DFT results

At the r2SCAN meta-GGA level, BiNbTe5 (Pm) (remark: doubtful: it includes the strain energy of another functional's geometry) shows a formation energy of 0.0 eV/atom.